Simulation summary

Q: What does r2SCAN meta-GGA give for Sc$_{4}$C$_{2}$SeS (P-6m2, #187)?
A: The stiffness matrix element C$_{11}$ is 251 GPa, the stiffness matrix element C$_{12}$ is 70.2 GPa, the stiffness matrix element C$_{13}$ is 60.9 GPa, the stiffness matrix element C$_{33}$ is 270 GPa and the stiffness matrix element C$_{44}$ is 91.5 GPa.

Q: What does r²SCAN+U give for AgFe(SeO$_{3}$)$_{2}$ (Pna2$_{1}$, #33)?
A: The stiffness matrix element C$_{11}$ is 80.1 GPa, the stiffness matrix element C$_{12}$ is 44.3 GPa, the stiffness matrix element C$_{13}$ is 45.5 GPa, the stiffness matrix element C$_{22}$ is 128 GPa, the stiffness matrix element C$_{23}$ is 31.0 GPa and the stiffness matrix element C$_{33}$ is 63.0 GPa.

Task: estimate the r2SCAN meta-GGA result for Fe2DyGe2 (I4/mmm).
Answer: stiffness matrix element C$_{11}$ 173 GPa, stiffness matrix element C$_{12}$ 97.3 GPa, stiffness matrix element C$_{13}$ 74.1 GPa, stiffness matrix element C$_{33}$ 197 GPa, stiffness matrix element C$_{44}$ 57.1 GPa and stiffness matrix element C$_{66}$ 85.5 GPa

Q: What does r2SCAN meta-GGA give for Ta$_{4}$Ni$_{2}$C (Fd-3m, #227)?
A: The stiffness matrix element C$_{11}$ is 391 GPa, the stiffness matrix element C$_{12}$ is 171 GPa and the stiffness matrix element C$_{44}$ is 118 GPa.

Q: What does r2SCAN meta-GGA give for La$_{2}$Ni$_{3}$ZnGe$_{4}$ (P-4m2, #115)?
A: The stiffness matrix element C$_{11}$ is 196 GPa, the stiffness matrix element C$_{12}$ is 53.3 GPa, the stiffness matrix element C$_{13}$ is 84.9 GPa, the stiffness matrix element C$_{33}$ is 170 GPa, the stiffness matrix element C$_{44}$ is 72.3 GPa and the stiffness matrix element C$_{66}$ is 45.2 GPa.

Q: What does r2SCAN meta-GGA give for ThAgAsO (P4/nmm)?
A: The stiffness matrix element C$_{11}$ is 226 GPa, the stiffness matrix element C$_{12}$ is 88.9 GPa, the stiffness matrix element C$_{13}$ is 80.2 GPa, the stiffness matrix element C$_{33}$ is 136 GPa, the stiffness matrix element C$_{44}$ is 58.4 GPa and the stiffness matrix element C$_{66}$ is 75.3 GPa.

Q: What does r2SCAN meta-GGA give for ScHf$_{2}$Pd$_{4}$Si$_{4}$ (Immm, #71)?
A: The stiffness matrix element C$_{11}$ is 262 GPa, the stiffness matrix element C$_{12}$ is 121 GPa, the stiffness matrix element C$_{13}$ is 114 GPa, the stiffness matrix element C$_{22}$ is 264 GPa, the stiffness matrix element C$_{23}$ is 105 GPa and the stiffness matrix element C$_{33}$ is 306 GPa.

Q: What does r2SCAN meta-GGA give for Ta5W4Rh (P4/mmm)?
A: The stiffness matrix element C$_{11}$ is 387 GPa, the stiffness matrix element C$_{12}$ is 213 GPa, the stiffness matrix element C$_{13}$ is 178 GPa, the stiffness matrix element C$_{33}$ is 408 GPa, the stiffness matrix element C$_{44}$ is 66.9 GPa and the stiffness matrix element C$_{66}$ is 75.8 GPa.

Task: estimate the r2SCAN meta-GGA result for La6Ir4Pd (I-42m).
Answer: stiffness matrix element C$_{11}$ 119 GPa, stiffness matrix element C$_{12}$ 79.2 GPa, stiffness matrix element C$_{13}$ 62.4 GPa, stiffness matrix element C$_{33}$ 104 GPa, stiffness matrix element C$_{44}$ 5.6 GPa and stiffness matrix element C$_{66}$ 17.0 GPa

Q: What does r2SCAN meta-GGA give for NaLuPd$_{6}$O$_{8}$ (Pm-3, #200)?
A: The stiffness matrix element C$_{11}$ is 293 GPa, the stiffness matrix element C$_{12}$ is 127 GPa and the stiffness matrix element C$_{44}$ is 37.3 GPa.

Q: What does r2SCAN meta-GGA give for Ca$_{8}$Cu$_{2}$In (C2/m, #12) (remark: elastically unstable)?
A: The stiffness matrix element C$_{44}$ is 10.9 GPa, the stiffness matrix element C$_{55}$ is 18.8 GPa, the stiffness matrix element C$_{66}$ is -3.9 GPa, the stiffness matrix element C$_{15}$ is -3.0 GPa, the stiffness matrix element C$_{25}$ is 3.4 GPa and the stiffness matrix element C$_{35}$ is 2.9 GPa.

Q: What does r2SCAN meta-GGA give for Ti$_{3}$Cu$_{4}$Sn$_{2}$ (P-62m, #189)?
A: The stiffness matrix element C$_{11}$ is 199 GPa, the stiffness matrix element C$_{12}$ is 91.9 GPa, the stiffness matrix element C$_{13}$ is 96.9 GPa, the stiffness matrix element C$_{33}$ is 189 GPa and the stiffness matrix element C$_{44}$ is 72.6 GPa.

Task: estimate the r2SCAN meta-GGA result for Cu$_{8}$O$_{7}$ (I-4m2, #119).
Answer: stiffness matrix element C$_{11}$ 211 GPa, stiffness matrix element C$_{12}$ 58.8 GPa, stiffness matrix element C$_{13}$ 109 GPa, stiffness matrix element C$_{33}$ 305 GPa, stiffness matrix element C$_{44}$ 10.0 GPa and stiffness matrix element C$_{66}$ 4.7 GPa

Q: What does r2SCAN meta-GGA give for CaZr$_{4}$Ir$_{5}$ (P4/mmm, #123) (remark: elastically unstable)?
A: The stiffness matrix element C$_{11}$ is 131 GPa, the stiffness matrix element C$_{12}$ is 139 GPa, the stiffness matrix element C$_{13}$ is 127 GPa, the stiffness matrix element C$_{33}$ is 222 GPa, the stiffness matrix element C$_{44}$ is 52.8 GPa and the stiffness matrix element C$_{66}$ is 64.1 GPa.

Task: estimate the r²SCAN+rVV10 result for La$_{4}$Sb$_{2}$N$_{2}$Se (C2/m, #12).
Answer: stiffness matrix element C$_{44}$ 42.4 GPa, stiffness matrix element C$_{55}$ 15.5 GPa, stiffness matrix element C$_{66}$ 35.2 GPa, stiffness matrix element C$_{15}$ 13.1 GPa, stiffness matrix element C$_{25}$ 0.6 GPa and stiffness matrix element C$_{35}$ 5.7 GPa

Q: What does r2SCAN meta-GGA give for Ni$_{2}$PtGa (P4/mmm, #123)?
A: The stiffness matrix element C$_{11}$ is 294 GPa, the stiffness matrix element C$_{12}$ is 182 GPa, the stiffness matrix element C$_{13}$ is 166 GPa, the stiffness matrix element C$_{33}$ is 293 GPa, the stiffness matrix element C$_{44}$ is 125 GPa and the stiffness matrix element C$_{66}$ is 110 GPa.